First-principles data

orthorhombic Ag₂GeTeS₂ (space group #36) by r²SCAN+rVV10 → enthalpy of formation -0.19 eV/atom
cubic Ni₃Zr₃Sb₄ (space group #220) by HSEsol → enthalpy of formation -0.86 eV/atom
rhombohedral Sn₄Sb₂P (space group #166) by r²SCAN+rVV10 → enthalpy of formation 0.00 eV/atom
BaMg2S3 (space group Immm) by DFT (r2SCAN) → enthalpy of formation -1.91 eV/atom
Nb2Te (space group P4/nmm) by DFT (r2SCAN) → enthalpy of formation -0.34 eV/atom
HgZn15O16 (space group Cm) by r²SCANh → enthalpy of formation -1.57 eV/atom
orthorhombic ZnCa₂O₃ (space group #36) by DFT (r2SCAN) → enthalpy of formation -2.59 eV/atom
tetragonal GaInCuAgTe₄ (space group #82) by r²SCAN+rVV10 → enthalpy of formation -0.31 eV/atom